DFT results

crystal & space group & system & theory & remark & result \\
\hline
a shorted capacitor of wurtzite Al0.86Sc0.14N (0001) between Ni(111) electrodes & - & 8 cation planes thick, ordered alloy with zigzag chains of the rarer cation, fcc Ni strained to fit the film, abrupt single-domain model & LDA on r²SCAN+rVV10 geometries & not checked against measurements & internal electric field along the film normal (positive along the polarization) 1.3 MV/cm \\
amorphous indium gallium zinc oxide with an atomic ratio of In:Ga:Zn = 1:1:2 & - & O atom (neighbours Ga at 1.85 Å (which has 4 O), Ga at 1.92 Å (4 O), In at 2.10 Å (6 O); 2.37 Å from the defect) at interstitial H (charge -1; as H on metal; nearest metals Ga at 1.7 Å, Zn at 1.8 Å, Zn at 2.3 Å, Ga at 2.4 Å and Ga at 3.5 Å) & r²SCAN ΔSCF & not checked against measurements; a learned potential made the glass; usually not the lowest form at this charge; without the cell's charged background, about 0.2 eV higher per unit of positive charge & O 1s core-level binding energy shift relative to the O average in the defect-free film -0.16 eV \\
tetragonal strontium titanate & I4/mcm, No. 140 & Ni$_\text{Ti}$, net magnetization 1 μB (q = -1), 2 μB (q = -2) & DD-r²SCAN & one charge is never the lowest (negative U); depends on the cell's size; may include a distortion of the host itself & mass-weighted structural difference ΔQ = (Σ m$_i$ ΔR_i²)^½ between charge states -1 and -2 2.34 amu^½ Å; largest atomic displacement between the -1 and -2 charge states 0.17 Å \\
amorphous In-Zn oxide (In:Zn = 1:2) & - & Zn atom (bonded to 4 O; 3.36 Å from the defect) at interstitial H (charge -1; as a hydroxyl; nearest metals Zn at 2.7 Å, In at 2.7 Å, Zn at 2.8 Å, Zn at 3.1 Å and Zn at 3.1 Å) & HSE06 on r²SCAN geometries & such values missed their lab check; a learned potential made the glass; it may ionize in a larger cell; metals trap two of the electrons, and in HSE06 such forms are almost never as stable as charge +1; includes a lasting rearrangement of the glass & ⁶⁷Zn quadrupole coupling constant (C_Q) 17.6 MHz \\
hydroxyl-terminated hexagonal La$_2$O$_3$(0001) with a surface OH density of 10.0 nm⁻² & - & surface O atom (bonded to 2 La, and to Zr of the adsorbate; 0.2 Å below the adsorbate-free surface's top heavy atom) beside the adsorbed product of the step O-H* + Zr(NEtMe)4 → O-Zr(NEtMe)3* + HNEtMe, at a coverage of 0.83/nm² & r²SCAN ΔSCF on r²SCAN+rVV10 geometries & its lab check passed, but had no case like this; one of several forms of this termination; the surface is metastable, as it has a lower form; the substrate's O line converged slowly; the product may have lower forms & O 1s XPS shift due to initial-state effects, measured from the substrate's own peak 0.45 eV \\
glassy In$_2$O$_3$ & - & In atom (neighbours O at 2.01, 2.10, 2.12 and 2.65 Å; nearest metal In at 3.09 Å; 2.46 Å from the defect) with the most spin in its sphere at an O vacancy holding one H (charge 0; as H on metal; the missing O was bonded to 4 In; nearest metals In at 2.4 Å, In at 2.5 Å, In at 2.5 Å, In at 2.5 Å and In at 2.6 Å) & HSE06 on r²SCAN geometries & not checked against measurements; a learned potential made the glass; it may ionize in a larger cell; this method's Ga and In couplings were 30 to 70% too small in two measured radicals; the isotropic part lacks core polarization; this form is never the stable one in HSE06 & isotropic part of the ¹¹⁵In hyperfine tensor 3496 MHz; principal hyperfine parameter A$_{ii}$ of ¹¹⁵In (smallest in magnitude) 3409 MHz; intermediate-magnitude principal value of the ¹¹⁵In hyperfine tensor 3413 MHz; largest-magnitude principal value of the ¹¹⁵In hyperfine tensor 3665 MHz \\
Sn→Rh substitution (Sn in place of Rh) at the Σ3 (111)[1$\bar{1}$0] symmetric tilt GB in CsCl-structure RhAl & - & one segregated atom for every 0.61 nm² of boundary & GGA-PBEsol & not checked against measurements; the fracture surfaces are metastable & Rice-Wang strengthening energy per solute atom (positive = strengthening, negative = embrittling), solute left at its as-cleaved site -2.29 eV \\
nitrided GeO2 on Ge(001) & - & N atom (bonded to 3 Ge at 1.82 to 1.92 Å; 3.7 Å from the defect's centre; 0.9 Å into the amorphous GeO2 from the interface) at a Ge dangling bond (backed by three Ge) (charge -1; 0.5 Å into the Ge from the interface) in a stack & HSE06 ΔSCF & atoms' shifts narrowly missed their lab check; one small model of the interface & N 1s binding energy shift with respect to the same atom without the defect -0.38 eV \\
polar orthorhombic (Pca21) Hf$_{0.5}$Zr$_{0.5}$O$_2$ with Ba on 3.12% of the cation sites and W on 3.12% of the cation sites & - & cell and ions relaxed to zero stress, single Hf$_{15}$Zr$_{15}$BaWO$_{64}$ SQS cell & r²SCAN & not checked against measurements & Hill average of the bulk modulus, K$_H$ 170 GPa; shear modulus (Voigt–Reuss–Hill average) 97 GPa \\
MgO & Fm-3m & F on O's site next to interstitial H, charge +1, spin 1/2, about C3v symmetry, nucleus: Mg with 1 H at 1.90 Å and 5 O at 1.99 to 2.16 Å, 1.9 Å from the atom with the most spin, mean of 3 alike & r²SCAN on HSE06 geometries & this charge is never the stable one & e²qQ/h for ²⁵Mg 4.40 MHz; atomic spin population (Voronoi partitioning) 0.004 electrons \\
Co diffusion along the Σ13 (320)[001] symmetric tilt grain boundary in fcc Cu & - & - & RPBE & the same calculation in r2SCAN missed its lab check; may depend on the cell's width & E$_m$ of the substitutional Co–Cu vacancy pair along [2$\bar{3}$0] 0.62 eV; Co interstitial/interstitialcy migration energy, [2$\bar{3}$0] direction 1.17 eV \\
α-cristobalite SiO2(101) with 4.9 single silanols per nm² & - & band of the Si-O stretch of OH bonded to Ru and Si (mixed with the bend of CH bonded to two C and Ru; one mode per cell) at the reacting site after the step O-H* + RuCp2 → O-Ru(C5H5)* + CpH, 1.6 nm² cell & GGA-PBEsol & such values missed their lab check in r2SCAN+rVV10; the product may have lower forms & harmonic frequency 838 1/cm \\
SiH$_3$N(CH$_3$)$_2$(ads) → SiH$_2$N(CH$_3$)$_2$(ads) + H(ads) on Si-terminated IrSi(011), axes b < a < c, at an F precoverage of 5.1 nm⁻² & - & 1.57 nm² surface supercell & harmonic transition-state theory on r²SCAN+rVV10//rev-vdW-DF2 & the same calculation in rev-vdW-DF2 missed its lab check on clean surfaces' barriers; any barrier to entering the layer is left out; only an estimate, as no saddle converged; may be too fast, as any rise to the separated fragments isn't counted & decadic logarithm of the reactive sticking coefficient at 300 °C in the absence of blocking by the layer 0.0 \\
4H-silicon carbide & P6$_3$mc, No. 186 & Ti$_\text{Si}$–N$_\text{i}$, 4H polytype, charge -1, on the Si site with 4 C at 1.88 to 1.89 Å and the C site with 4 Si at 1.88 to 1.90 Å, atom: C with 1 N at 1.38 Å, 2 Si at 1.79 Å and 1 Ti at 2.06 Å, 1.4 Å from the defect & HSE06 ΔSCF on r²SCAN geometries & such values missed their lab check & carbon 1s core-electron binding energy minus its value at the same site in the defect-free lattice -0.97 eV; C 1s core-level shift with respect to the site-averaged pristine bulk value -0.99 eV \\
Ir & Fm-3m & Mn-C pair (Mn on Ir's site and interstitial C), 108-site supercell, 4.32 Å apart, sharing 1 host neighbour, C beside 6 Ir & r²SCAN & - & excess relaxation volume of the pair over the two separated defects combined -0.1 Å^3; largest shift in position of any host atom 0.13 Å; q$_{Bader}$(Mn) 0.99 e; shortest manganese-iridium distance 2.64 Å; off-center displacement of Mn 0.02 Å; q$_{Bader}$(C) -0.61 e \\
diamond cubic silicon & - & Au$_\text{Si}$–Sb$_\text{Si}$, charge 0, spin 1, about C3v symmetry, nucleus: Sb with 3 Si at 2.52 to 2.53 Å and 1 Au at 2.62 Å, part of the defect, 2.62 Å from the atom with the most spin & r²SCAN on HSE06 geometries & the ground state is unsure & ¹²¹Sb quadrupolar coupling constant C$_Q$ 273 MHz; atomic spin population (Voronoi partitioning) 0.007 electrons \\
surface reaction MoOCl$_4$_ad → MoCl$_4$_ad + O_ad on Si-terminated MoSi$_2$(112) (tetragonal phase) in the presence of 5.6 coadsorbed I per nm² & - & 1.24 nm² surface supercell & optB88-vdW//rev-vdW-DF2 & the same calculation in rev-vdW-DF2 missed its lab check on clean surfaces' barriers; the surface itself rearranges; the layer rearranges into a higher form than its reference, and a lower one may exist; the barrier may be too high, as the path starts above the reactants' lowest state; the search may have missed a lower arrangement of the layer & E$_a$ from the adsorbed reactant 1.63 eV \\
the reaction SiH2I2* → SiH2I* + I* on Si-terminated CoSi2(111) precovered with 1.8 PF3 per nm² & - & 1.12 nm² cell & harmonic transition-state theory on optB88-vdW//rev-vdW-DF2 & the same calculation in rev-vdW-DF2 missed its lab check on clean surfaces' barriers & log10 of the forward rate constant in s⁻¹ at 200 °C 5.7; log10 of the forward rate constant in s⁻¹ at 300 °C 6.8; log10 of the forward rate constant in s⁻¹ at 400 °C 7.6; log10 of the reverse rate constant in s⁻¹ at 300 °C, per site at unit coverages -0.9 \\
the gas-phase protolysis RhH2Cl + H2 → RhH3 + HCl & - & - & ωB97X-D3(BJ) & - & Rh–H internuclear separation for the new bond in the first-listed product 1.51 Å; Mayer bond order of the new Rh-H bond in the first product 0.96; Hirshfeld charge q(Rh) in the first product 0.23 e; H-Cl distance (new bond, second product) 1.28 Å; H–Cl Mayer bond order in the second product (new bond) 0.99 \\
zinc-blende indium phosphide & - & Bi$_\text{In}$, charge 0, atom: In with 4 P at 2.54 to 2.56 Å, 4.2 Å from the defect & r²SCAN ΔSCF & such values missed their lab check, which had only other elements; one k-point can split like atoms by about 0.3 eV & In 3d core-level shift (CLS) referenced to the ideal bulk crystal -0.02 eV; initial-state contribution to the In 3d core-level shift relative to the perfect crystal 0.00 eV; screening contribution to the In 3d binding-energy shift with respect to the pristine crystal -0.02 eV \\
alpha-alumina & - & Ni$_\text{Al}$, charge -1, spin 1, about C3 symmetry, nucleus: Ni with 6 O at 1.98 to 2.07 Å, part of the defect and with the most spin & HSE & not checked against measurements & eQV_zz/h for ⁶¹Ni -0.53 MHz \\
amorphous indium gallium zinc oxide with an atomic ratio of In:Ga:Zn = 1:4:1 & - & O atom (bonded to 2 Ga and 1 Zn; 3.44 Å from the defect) at interstitial H (charge +1; as a hydroxyl; nearest metals Ga at 2.3 Å, Zn at 2.3 Å, Ga at 2.4 Å, Ga at 2.5 Å and In at 2.8 Å) & LAK on r²SCAN geometries & such values missed their lab check; a learned potential made the glass & ¹⁷O quadrupolar coupling constant C_Q 5.88 MHz \\
NiAl (CsCl structure) Σ3 (111)[1$\bar{1}$0] STGB containing Sn substituted for Al & - & areal solute density 1.76 atoms/nm² & r²SCAN & - & minimum Sn-Ni internuclear distance 2.65 Å; minimum Sn-Al internuclear distance 3.00 Å; net atomic charge of the Sn solute from Bader analysis 0.24 e; normal expansion relative to the clean grain boundary 0.09 Å \\
aqueous-phase Si–N bond breaking by HF in silicon nitride modeled by the Si(NH$_2$)$_3$-NH$_2$ cluster & - & with 1 more explicit water and 1 M etchant, adduct-forming associative path & ωB97M-V/SMD//B3LYP-D4 & this method missed its lab check; ωB97M-V's Si-N barriers are far below those from measured etch rates & ΔE‡_elec(gas) contribution to ΔG‡ (25 °C) -2.4 kJ/mol; contribution of implicit solvation to the free energy of activation at 25 °C 31.0 kJ/mol; zero-point energy contribution to the Gibbs free energy of activation at 25 °C -9.2 kJ/mol; thermal enthalpy correction to ΔG‡ (excluding ZPE) at 25 °C 2.2 kJ/mol; activation entropy term −TΔS‡ at 25 °C -6.1 kJ/mol \\
hydroxylated monoclinic ZrO2(-111), with 4.5 bridging OH per nm² & - & ordered monolayer of the silanetriol C8H20O3Si (O-H* + R-Si(OH)3 → O-Si(OH)2R* + H2O, R = octyl), 4.51 molecules per nm², 2 per cell & BEEF-vdW on rev-vdW-DF2 geometries & not checked against measurements; the silanes aren't cross-linked; includes a rearrangement of the surface & monolayer formation energy per molecule from the uncoated substrate and the vapor (negative values favorable) -1.03 eV \\
cubic vanadium carbide & Fm$\bar{3}$m, No. 225 & fluorine trapped by the carbon vacancy & r²SCAN & not checked against measurements; run without spin, though r2SCAN would give the crystal moments & common logarithm of the vacancy content per matrix atom that puts half of the F in F–vacancy complexes at 100 °C -36.0; common logarithm of the vacancy content per matrix atom that puts half of the F in F–vacancy complexes at 400 °C -19.8; common logarithm of the vacancy content per matrix atom that puts half of the F in F–vacancy complexes at 800 °C -12.2 \\
Nb–O bond cleavage in NbO(OH)2-ONbO(OH)2 (a cluster model of Nb2O5) by HF together with H3O⁺ in aqueous solution & - & 3 additional explicit water molecules, 1 M preassociated etchant, incoming ligand binds to the metal first & r²SCAN-D4/SMD//B3LYP-D4 & this method missed its lab check; the change with temperature is unreliable; the metal has fewer neighbors than in many solids, so may react far more easily than its film; the metal may hold too few waters; ωB97M-V's barriers on metals are below measured ones; forms with a further bridge, which can be much lower, were left out & base-10 logarithm of the per-bond Eyring rate in s⁻¹ at 80 °C and a pre-associated etchant concentration of 1 mol L⁻¹ 7.1 \\
As$_2$Se$_3$ with an amorphous structure & - & reaction As-Se + HCl → As-Cl + H-Se of one molecule with one As-Se bond, single reaction site picked for a low TS: breaking bond 2.42 Å, first shell of attacked As 3 Se, first shell of leaving Se 2 As, angle at leaving atom 105° & rev-vdW-DF2 on r²SCAN+rVV10 geometries & the same calculation in r2SCAN+rVV10 missed its lab check on reaction energies; a learned potential made the glass; the attacked bond doesn't fully break & energy change on reaction, starting from the free gas and the gas-free glass (negative when favoured) -0.07 eV \\
RuH$_3$Cl···AlH$_2$Cl product complex formed by gas-phase ligand exchange between RuH$_2$Cl$_2$ and AlH$_3$ & - & triplet spin state & ωB97X-D3(BJ) & - & net unpaired spin population on the atoms from the first reactant 1.88 \\
hexagonal ruthenium & P6$_3$/mmc, No. 194 & atomic sulfur adsorbed on the (0001) surface, unreconstructed, B step (close-packed, triangular microfacet), vicinal (01$\bar{1}$9), mean terrace width 10.5 Å, alternating A and B steps, 1 S per 8.1 Å of step, S in a step fcc hollow bonded to 1 terrace Ru and 2 step-edge Ru & r²SCAN+rVV10 on rescaled PBEsol geometries & not checked against measurements & ΔE vs. lowest-energy terrace site -0.07 eV \\
zinc-blende gallium antimonide & - & Si$_\text{Sb}$, lowest-energy configuration for each charge state & r²SCAN & not checked against measurements & relaxation volume ΔV$_{rel}$ of the -1 charge state, Fermi energy at the valence band edge -16.9 Å^3; relaxation volume ΔV$_{rel}$ of the -1 charge state, Fermi energy at the conduction band edge -39.5 Å^3; strain derivative of the defect formation energy, dE_f/dε, for biaxial tension in the (001) plane, q = -1, E$_F$ at the VBM 65 meV/%; ∂E$_{form}$/∂ε for [110] uniaxial loading with free lateral relaxation, tensile strain positive, charge -1, Fermi energy at the VBM 32 meV/% \\
AlBr$_2$Cl* on Al-terminated D0₂₃ (tI16) ZrAl$_3$(110) & - & - & rev-vdW-DF2 & - & minimum adsorbate–surface Al–Zr distance 2.81 Å; shortest Al_ads–Al_surf distance 2.87 Å; minimum adsorbate–surface Br–Al distance 2.64 Å; minimum adsorbate–surface Cl–Al distance 2.39 Å; r$_{max}$(Al–Br), adsorbate-internal bonds 2.48 Å; intramolecular Al–Cl bond length of the adsorbed species 2.34 Å \\